Calculated properties

Si(111), with one H on each top Si atom, etch step (*Si)SiBr3 + Br(g) → *Si• + SiBr4(g) (Br• breaking the last Si-Si back bond), 1.15 nm² cell / RPBE//r2SCAN+rVV10 (remark: r2SCAN+rVV10 missed its lab check on barriers; a barrierless path may exist; its electronic state is in doubt; semilocal DFT tends to lower or remove radicals' barriers) / energy barrier from the adsorbed state 0.48 eV / reverse activation energy from the adsorbed products 1.59 eV / effective barrier including desorption, defined as the largest rise from any state to a later state 0.48 eV